Al(C2H5)I(a) → Al(C2H5)(a) + I(a) on the Al-terminated (110) face of Al3Ti; rev-vdW-DF2 (remark: this method missed its lab check; the top lies below the separated reactants or products); activation barrier from the adsorbed reactant: 0.05 eV
the reaction CFO* → CO* + F* on Mo(110); RPBE//rev-vdW-DF2; activation barrier from the adsorbed reactant: 0.19 eV
dissociation of adsorbed Al(CH3)2Cl into adsorbed Al(CH3)2 and Cl on Rh(211); RPBE//rev-vdW-DF2 (remark: it probably has a faster way to split); activation barrier from the adsorbed reactant: 0.05 eV; energy of the transition state relative to the gas-phase reactant: -1.33 eV
reaction Ir(cyclo[CCH2CH2CHCHCH2CH2CH])* → Ir* + cyclo[CCH2CH2CHCHCH2CH2CH]* on Ir(111) precovered with 3.9 O per nm², cell cross-section 1.03 nm^2; rev-vdW-DF2 (remark: this method missed its lab check on clean surfaces' barriers; the saddle has no imaginary mode on a rigid slab; the layer rearranges into a higher form than its reference, and a lower one may exist; the barrier may be too low, as DFT didn't follow the whole path; DFT didn't follow the whole path); activation barrier from the adsorbed reactant: 2.03 eV; reverse activation barrier from the separately adsorbed products: 1.38 eV; energy of the transition state less that on the clean surface, both relative to the gas: 0.47 eV
the reaction CH2CH* → CH2C* + H* on Si/Ti-terminated C54-TiSi2(131) (axes a < b < c); rev-vdW-DF2 (remark: this method missed its lab check); activation barrier from the adsorbed reactant: 0.75 eV
CNH* → CN* + H* on the Si-terminated tetragonal WSi2(112) surface; rev-vdW-DF2 (remark: this method missed its lab check; the surface itself rearranges); activation barrier from the adsorbed reactant: 1.12 eV
fragmentation of adsorbed CH3NH2 into CH3 and NH2 adspecies on Si-terminated t-MoSi2(112); rev-vdW-DF2 (remark: this method missed its lab check); activation barrier from the adsorbed reactant: 1.65 eV; energy of the transition state relative to the gas-phase reactant: 0.40 eV
splitting of an adsorbed CCHCHC molecule into 2 CHC adspecies on Ru(10-15); r²SCAN+rVV10//rev-vdW-DF2 (remark: the same calculation in rev-vdW-DF2 missed its lab check); activation barrier from the adsorbed reactant: 0.91 eV